When NiW (space group I41/amd) is calculated with DFT (r2SCAN), the largest atomic moment is 0.52 μB, the magnetisation is 0.41 T, the size of the spin polarisation at Fermi level is 56 % and the lead of parallel spins over the best other order is 26 meV per magnetic atom.
We ran DFT (PBE) on FeMnNaH7 (space group Imm2) and found that its theoretical band gap is 0.00 eV.
We ran DFT (r2SCAN) on Al4P3O15H3 (space group C2/c) and found that its formation energy is -2.60 eV per atom.
When PtCoTl2F6 (space group P4/mmm) is calculated with r²SCAN+U, the theoretical band gap is 0.94 eV.